{"formula": "gaseous BH(OH2)", "case": "name: aquahydridoboron", "xc": "ωB97X-D3(BJ)", "remark": "a structure keeps a stray imaginary mode; the neutral has a lower form", "zero-point vibrational energy [eV]": 0.897, "maximum harmonic wavenumber ν̃_max [cm⁻¹]": 3911}
{"formula": "gaseous InH3(AsH3)⁻", "case": "doublet, anion of: (arsine)trihydridoindium", "xc": "ωB97X-D3(BJ)", "zero-point vibrational energy [eV]": 1.011, "ω_min (harmonic) [cm⁻¹]": 90, "maximum harmonic wavenumber ν̃_max [cm⁻¹]": 2251}
{"formula": "gaseous GaBr3(PMe3)", "case": "name: tribromo(trimethylphosphine)gallium", "xc": "ωB97X-D3(BJ)", "zero-point vibrational energy [eV]": 3.224}
{"formula": "gaseous W(C2H4)(CO)5⁺", "case": "doublet, cation of: pentacarbonyl(ethylene)tungsten", "xc": "ωB97X-D3(BJ)", "zero-point vibrational energy [eV]": 2.590}
{"formula": "gaseous Sb(NH2)2", "case": "name: diamidoantimony", "xc": "ωB97X-D3(BJ)", "zero-point vibrational energy [eV]": 1.373, "ω_min (harmonic) [cm⁻¹]": 141, "maximum harmonic wavenumber ν̃_max [cm⁻¹]": 3658}
{"formula": "gaseous MoCl(CO)5", "case": "name: pentacarbonylchloromolybdenum", "xc": "ωB97X-D3(BJ)", "zero-point vibrational energy [eV]": 1.130}
{"formula": "gaseous WFCl⁻", "case": "quartet, anion of: chlorofluorotungsten", "xc": "ωB97X-D3(BJ)", "remark": "a ground state's spin is unsure", "zero-point vibrational energy [eV]": 0.066}
{"formula": "gaseous Mo(NtBu)2(OH)⁻", "case": "singlet, anion of: bis(tert-butylimido)(hydroxo)molybdenum", "xc": "ωB97X-D3(BJ)", "zero-point vibrational energy [eV]": 7.219}
{"formula": "gaseous BHF2⁺", "case": "doublet, much stretched, cation of: difluoroborane", "xc": "ωB97X-D3(BJ)", "remark": "DFT may falsely share the charge between the ion's pieces", "zero-point vibrational energy [eV]": 0.333}
{"formula": "gaseous nPrOH⁺", "case": "doublet, cation of: 1-propanol", "xc": "ωB97X-D3(BJ)", "zero-point vibrational energy [eV]": 2.902}
{"formula": "gaseous nOctSH", "case": "name: 1-octanethiol", "xc": "ωB97X-D3(BJ)", "zero-point vibrational energy [eV]": 6.752}
{"formula": "gaseous CuCl(SMe2)⁻", "case": "doublet, rearranged, anion of: chloro(dimethyl sulfide)copper", "xc": "ωB97X-D3(BJ)", "zero-point vibrational energy [eV]": 2.030}
{"formula": "gaseous RuCpMe(CO)2⁻", "case": "doublet, anion of: dicarbonyl(cyclopentadienyl)(methyl)ruthenium", "xc": "ωB97X-D3(BJ)", "zero-point vibrational energy [eV]": 3.688}
{"formula": "gaseous InMe(OtBu)⁺", "case": "singlet, cation of: (tert-butoxo)(methyl)indium", "xc": "ωB97X-D3(BJ)", "zero-point vibrational energy [eV]": 4.413}
{"formula": "gaseous GeMe2(NH2)⁺", "case": "singlet, cation of: amidodimethylgermanium", "xc": "ωB97X-D3(BJ)", "zero-point vibrational energy [eV]": 2.736}
{"formula": "gaseous Sc(SH)", "case": "name: (sulfanyl)scandium", "xc": "ωB97X-D3(BJ)", "remark": "a ground state's spin is unsure", "zero-point vibrational energy [eV]": 0.219}
{"formula": "gaseous SiBr(NMe2)2", "case": "name: bromobis(dimethylamido)silicon", "xc": "ωB97X-D3(BJ)", "zero-point vibrational energy [eV]": 4.578}
{"formula": "gaseous WH2F2", "case": "name: difluorodihydridotungsten", "xc": "ωB97X-D3(BJ)", "remark": "a ground state's spin is unsure", "zero-point vibrational energy [eV]": 0.458, "ω_min (harmonic) [cm⁻¹]": 157, "maximum harmonic wavenumber ν̃_max [cm⁻¹]": 2088}
{"formula": "gaseous Zn(SiCl3)Cl⁻", "case": "doublet, anion of: chloro(trichlorosilyl)zinc", "xc": "ωB97X-D3(BJ)", "zero-point vibrational energy [eV]": 0.172, "ω_min (harmonic) [cm⁻¹]": 13, "maximum harmonic wavenumber ν̃_max [cm⁻¹]": 509}
{"formula": "gaseous PO(OH)2⁻", "case": "singlet, anion of: dihydroxooxophosphorus", "xc": "ωB97X-D3(BJ)", "zero-point vibrational energy [eV]": 0.859, "ω_min (harmonic) [cm⁻¹]": 168, "maximum harmonic wavenumber ν̃_max [cm⁻¹]": 3782}
{"formula": "gaseous Zr(OH)3⁺", "case": "singlet, cation of: trihydroxozirconium", "xc": "ωB97X-D3(BJ)", "zero-point vibrational energy [eV]": 1.063, "ω_min (harmonic) [cm⁻¹]": 112, "maximum harmonic wavenumber ν̃_max [cm⁻¹]": 3918}
{"formula": "gaseous Al(OAc)", "case": "name: (acetato)aluminium", "xc": "ωB97X-D3(BJ)", "zero-point vibrational energy [eV]": 1.392, "ω_min (harmonic) [cm⁻¹]": 42, "maximum harmonic wavenumber ν̃_max [cm⁻¹]": 3199}
{"formula": "gaseous RhCp(C2H4)2⁻", "case": "doublet, anion of: (cyclopentadienyl)bis(ethylene)rhodium", "xc": "ωB97X-D3(BJ)", "remark": "the ion is at best metastable", "zero-point vibrational energy [eV]": 5.125}
{"formula": "gaseous OsCl⁺", "case": "quintet, cation of: osmium monochloride", "xc": "ωB97X-D3(BJ)", "zero-point vibrational energy [eV]": 0.029, "harmonic wavenumber (ω_e) [cm⁻¹]": 473}